Simulation summary

orthorhombic HfZrPd3Ag (space group Imm2, no. 44) by r²SCAN+SOC → electronic DOS in a window of about ±0.4 eV centered on the Fermi energy 0.391 states/eV per atom, ΔE_mix vs. P4mm Hf2Pd3Ag and P4mm Zr2Pd3Ag 0.623 meV per atom
tetragonal ScAu4 (space group I4/m, no. 87) by r2SCAN meta-GGA → electronic DOS in a window of about ±0.4 eV centered on the Fermi energy 0.265 states/eV per atom, largest normal-mode wavenumber at the simulation cell's Brillouin-zone center 222.7 cm-1
L10 CrPt by SCAN → electronic DOS in a window of about ±0.4 eV centered on the Fermi energy 0.988 states/eV per atom, maximum atom-resolved spin moment 2.847 μB [experiment: CrPt (CuAuI type, P4/mmm): ordered moment 2.24 μB (for Cr, 300 K, atomically ordered)]
orthorhombic La4Au2Zn5Ag (space group Fmm2, no. 42) by r2SCAN meta-GGA → electronic DOS in a window of about ±0.4 eV centered on the Fermi energy 0.771 states/eV per atom, largest normal-mode wavenumber at the simulation cell's Brillouin-zone center 175.7 cm-1